DFT results

Gd3AlO6 (space group Cmc21) / r2SCAN shifted to the HSE06 gap / na(589 nm): 1.95 / real part of the refractive index for E ∥ b at 589 nm: 1.93 / refractive index along the c axis at 589 nm: 1.95
C4H16Cl2CuN4O8 (space group P-1) / r2SCAN+rVV10 / E_hull: 600 meV/atom / E_coh: 3.62 eV per atom / ρ: 2.07 g/cm³
Zn₁₁CuMg₁₇ (space group Cm, no. 8) / DFT (r2SCAN) / Cu-3d N(EF) per eV per Cu atom: 0.061 / Zn-3d N(EF) per eV per Zn atom: 0.006
Ba₃Li₄Si₂N₆ (space group C2/m, no. 12) / DFT (r2SCAN) / V/N: 13.4 Å3/atom